Task: estimate the RPBE//rev-vdW-DF2 result for the elementary step *HCOOH → *HCOO + *H on Ir(111) in the presence of 1.9 adsorbed MeCp per nm² (lateral cell area: 1.61 nm²).
Answer: reverse activation barrier from the separately adsorbed products 0.59 eV